| Compound | System | Method | Remark | Result |
|---|---|---|---|---|
| clean (110) surface of tungsten | reaction Hf(NMe2)4 → Hf(NMe2)3* + NMe2* (Hf(NMe2)4 = tetrakis(dimethylamido)hafnium) at a full inhibitor layer of methanesulfonic acid (bound by MeSO3H → CH3SO3* + ½ H2; 6.1 per nm²), 1.48 nm² supercell, gas pressure 10 Pa | transition-state theory on optB88-vdW//r²SCAN+rVV10 | not checked against measurements; an inhibitor lifts off the surface, over an unknown barrier; from a constrained structure, not a true saddle; includes a rearrangement of the surface; the final products' energy is unknown; the inhibitors move aside, over an unknown barrier; with estimated vibrations | log10 of the net rate per site in s⁻¹, ignoring competing reactions (150 °C) -43.5; log10 of the net rate per site in s⁻¹, ignoring competing reactions (250 °C) -36.5; log10 of the net rate per site in s⁻¹, ignoring competing reactions (350 °C) -31.8 |
| clean (0001) surface of ruthenium | reaction Hf(NMe2)4 → C8H23HfN4* + H* (by C-H scission; Hf(NMe2)4 = tetrakis(dimethylamido)hafnium) at a full inhibitor layer of iodoethane (bound by EtI → C2H4* + I* + ½ H2; 2.5 per nm²), less one molecule per cell,, 1.57 nm² supercell, gas pressure 10 Pa | transition-state theory on r²SCAN+rVV10 | not checked against measurements; assumes that the H is carried off; no path to this product was searched; the inhibitors move aside, over an unknown barrier; with estimated vibrations | log10 of the net rate per site in s⁻¹, ignoring competing reactions (150 °C) 3.4; log10 of the net rate per site in s⁻¹, ignoring competing reactions (250 °C) 1.5; log10 of the net rate per site in s⁻¹, ignoring competing reactions (350 °C) 0.2 |
| amorphous SiO2 with 4.1 OH per nm² | reaction [C5H9O2]* + Hf(NMe2)4 → NMe2* + [C5H9O2]Hf(NMe2)3 (Hf(NMe2)4 = tetrakis(dimethylamido)hafnium) at a full inhibitor layer of pivalic acid (bound by tBuCOOH + OH* → C5H9O2* + H2O; 2.8 per nm²), less one molecule per cell,, 1.45 nm² cell, gas at 10 Pa | transition-state theory on ωB97M-V//r²SCAN+rVV10 | not checked against measurements; an unconfirmed saddle; one patch of a glass that a learned potential made; the separated products may be too high; the slab has a lower form; with estimated vibrations | log10 of the net rate per site in s⁻¹, ignoring competing reactions (150 °C) -6.3; log10 of the net rate per site in s⁻¹, ignoring competing reactions (250 °C) -6.1; log10 of the net rate per site in s⁻¹, ignoring competing reactions (350 °C) -6.0 |
| a-Al2O3 with an OH site density of 7.2 sites/nm² | reaction [C6H6N]* + WF6 → F* + [C6H6N]WF5 at a full inhibitor layer of aniline (bound by aniline + OH* → C6H6N* + H2O; 4.5 per nm²), less one molecule per cell,, 1.11 nm² supercell, gas pressure 10 Pa | transition-state theory on r²SCAN+rVV10 | not checked against measurements; from a constrained structure, not a true saddle; one patch of a glass that a learned potential made; the slab has a lower form; with estimated vibrations | log10 of the net rate per site in s⁻¹, ignoring competing reactions (250 °C) -7.4; log10 of the net rate per site in s⁻¹, ignoring competing reactions (400 °C) -5.9; log10 of the net rate per site in s⁻¹, ignoring competing reactions (550 °C) -4.9 |
| clean TiN(100) surface | reaction [C6H6N]* + Ru(EtCp)2 → EtCp* + [C6H6N]Ru(EtCp) (Ru(EtCp)2 = bis(ethylcyclopentadienyl)ruthenium) at a full inhibitor layer of aniline (bound by aniline → C6H6N* + ½ H2; 4.5 per nm²), 1.78 nm² supercell, gas pressure 10 Pa | transition-state theory on optB88-vdW//r²SCAN+rVV10 | not checked against measurements; from a constrained structure, not a true saddle; the final products' energy is unknown; with estimated vibrations | log10 of the net rate per site in s⁻¹, ignoring competing reactions (150 °C) -74.7; log10 of the net rate per site in s⁻¹, ignoring competing reactions (250 °C) -60.6; log10 of the net rate per site in s⁻¹, ignoring competing reactions (350 °C) -51.0 |
| clean (110) surface of molybdenum | reaction MoO2Br2 → MoOBr2* + O* at a full inhibitor layer of acetylacetone (enol) (bound by Hacac → C5H7O2* + ½ H2; 3.3 per nm²), 1.54 nm² supercell, gas pressure 10 Pa | transition-state theory on optB88-vdW//r²SCAN+rVV10 | not checked against measurements; from a constrained structure, not a true saddle; its electronic state is in doubt; the adsorbed precursor is ionized, so this holds only at about one per cell; the product can fall back, so it assumes a further step that takes 1 s; the top may be a constrained point on the way into the layer; with estimated vibrations | log10 of the net rate per site in s⁻¹, ignoring competing reactions (250 °C) -5.9; log10 of the net rate per site in s⁻¹, ignoring competing reactions (400 °C) -7.8; log10 of the net rate per site in s⁻¹, ignoring competing reactions (550 °C) -9.0 |
| amorphous Si3N4 with 4.3 NH2 and 4.3 NH per 100 Å² of surface | reaction N-H* + HfCl4 → N-HfCl3* + HCl at a full inhibitor layer of benzoic acid (bound by PhCOOH + NH2* → C7H5O2* + NH3; 4.3 per nm²), 1.16 nm² supercell, gas pressure 10 Pa | transition-state theory on ωB97M-V//r²SCAN+rVV10 | not checked against measurements; from a constrained structure, not a true saddle; its edge-sharing tetrahedra may be unusually reactive; one patch of a glass that a learned potential made; the final products' energy is unknown; the slab has a lower form; with estimated vibrations | log10 of the net rate per site in s⁻¹, ignoring competing reactions (150 °C) -31.6; log10 of the net rate per site in s⁻¹, ignoring competing reactions (250 °C) -26.0; log10 of the net rate per site in s⁻¹, ignoring competing reactions (350 °C) -22.1 |
| a-HfO2 with an OH site density of 6.7 sites/nm² | reaction O-H* + HfCp2Cl2 → O-Hf(C5H5)Cl2* + CpH (HfCp2Cl2 = dichlorobis(cyclopentadienyl)hafnium) at a full inhibitor layer of aniline (bound by aniline + OH* → C6H6N* + H2O; 4.2 per nm²), less one molecule per cell,, 1.19 nm² supercell, gas pressure 10 Pa | transition-state theory on HSE06-D3(BJ)//r²SCAN+rVV10 | not checked against measurements; from a constrained structure, not a true saddle; one patch of a glass that a learned potential made; other bonds change too; with estimated vibrations | log10 of the net rate per site in s⁻¹, ignoring competing reactions (150 °C) -21.3; log10 of the net rate per site in s⁻¹, ignoring competing reactions (250 °C) -17.6; log10 of the net rate per site in s⁻¹, ignoring competing reactions (350 °C) -15.2 |
| bare Cu(111) | reaction HexSH → C6H13S* + H* (by S-H scission; HexSH = hexanethiol), 0.88 nm² cell, gas at 10 Pa | transition-state theory on optB88-vdW//r²SCAN+rVV10 | r2SCAN+rVV10 missed its lab check on sticking probabilities; assumes that the H is carried off; crowded by its periodic images | log10 of the net rate per site in s⁻¹, ignoring competing reactions (150 °C) 4.4; log10 of the net rate per site in s⁻¹, ignoring competing reactions (250 °C) 4.3; log10 of the net rate per site in s⁻¹, ignoring competing reactions (350 °C) 4.3; log10 of the net rate per site in s⁻¹, ignoring competing reactions (450 °C) 4.1 |
| a-Ta2O5 with an OH site density of 4.7 sites/nm² | reaction Ru(tmm)(CO)3 → Ru(tmm)(CO)2* + CO (Ru(tmm)(CO)3 = tricarbonyl(trimethylenemethane)ruthenium) at a full inhibitor layer of acetylacetone (enol) (bound by Hacac + OH* → C5H7O2* + H2O; 3.1 per nm²), less one molecule per cell,, 1.27 nm² supercell, gas pressure 10 Pa | transition-state theory on ωB97M-V//r²SCAN+rVV10 | not checked against measurements; an unconfirmed saddle; one patch of a glass that a learned potential made; the slab has a lower form; with estimated vibrations | log10 of the net rate per site in s⁻¹, ignoring competing reactions (150 °C) -7.2; log10 of the net rate per site in s⁻¹, ignoring competing reactions (250 °C) -5.8; log10 of the net rate per site in s⁻¹, ignoring competing reactions (350 °C) -4.7 |
| amorphous WO3 with 4.1 OH/nm² (model of the native oxide on W) | reaction MoO2(acac)2 → MoO2(acac)* + acac* (MoO2(acac)2 = bis(acetylacetonato)dioxomolybdenum), 1.46 nm² supercell, gas pressure 10 Pa | transition-state theory on ωB97M-V//r²SCAN+rVV10 | r2SCAN+rVV10 missed its lab check on sticking probabilities; from a constrained structure, not a true saddle; one patch of a glass that a learned potential made; with estimated vibrations | log10 of the net rate per site in s⁻¹, ignoring competing reactions (150 °C) -10.1; log10 of the net rate per site in s⁻¹, ignoring competing reactions (250 °C) -8.8; log10 of the net rate per site in s⁻¹, ignoring competing reactions (350 °C) -8.1; log10 of the net rate per site in s⁻¹, ignoring competing reactions (450 °C) -7.6 |
| a-TiO2 with an OH site density of 4.1 sites/nm² | reaction O-H* + Ru(EtCp)2 → O-Ru(EtCp)* + EtCpH (Ru(EtCp)2 = bis(ethylcyclopentadienyl)ruthenium) at a full inhibitor layer of bis(dimethylamino)dimethylsilane (bound by SiMe2(NMe2)2 + H* → SiC4H12N* + C2H7N; 2.0 per nm²), 1.46 nm² supercell, gas pressure 10 Pa | transition-state theory on optB88-vdW//r²SCAN+rVV10 | not checked against measurements; no saddle was found; one patch of a glass that a learned potential made; the products lie above the transition state; with estimated vibrations | log10 of the net rate per site in s⁻¹, ignoring competing reactions (150 °C) -15.4; log10 of the net rate per site in s⁻¹, ignoring competing reactions (250 °C) -11.8; log10 of the net rate per site in s⁻¹, ignoring competing reactions (350 °C) -9.4 |
| Cu2O(100) with 5.6×10¹⁴ cm⁻² bridging OH (copper native oxide model) | reaction [C5H7O2]* + MoCl5 → Cl* + [C5H7O2]MoCl4* at a full inhibitor layer of acetylacetone (enol) (bound by Hacac + OH* → C5H7O2* + H2O; 2.8 per nm²), less one molecule per cell,, 1.43 nm² supercell, gas pressure 10 Pa | transition-state theory on HSE06-D3(BJ)//r²SCAN+rVV10 | not checked against measurements; its electronic state is in doubt; other bonds change too; the product can fall back, so it assumes a further step that takes 1 s; with estimated vibrations | log10 of the net rate per site in s⁻¹, ignoring competing reactions (250 °C) -16.4; log10 of the net rate per site in s⁻¹, ignoring competing reactions (400 °C) -12.8; log10 of the net rate per site in s⁻¹, ignoring competing reactions (550 °C) -10.4 |
| OH-terminated a-MoO3 (4.1 OH/nm²) as a model for molybdenum native oxide | reaction MoCl5 → MoCl4* + Cl* at a full inhibitor layer of 3-hexyne (bound by hexyne + H* → C6H11*; 2.7 per nm²), less one molecule per cell,, 1.46 nm² supercell, gas pressure 10 Pa | transition-state theory on optB88-vdW//r²SCAN+rVV10 | not checked against measurements; a product has no bond to the surface, and might desorb; one patch of a glass that a learned potential made; the product can fall back, so it assumes a further step that takes 1 s; the top may be a constrained point on the way into the layer; with estimated vibrations | log10 of the net rate per site in s⁻¹, ignoring competing reactions (250 °C) 1.8; log10 of the net rate per site in s⁻¹, ignoring competing reactions (400 °C) -1.9; log10 of the net rate per site in s⁻¹, ignoring competing reactions (550 °C) -4.3 |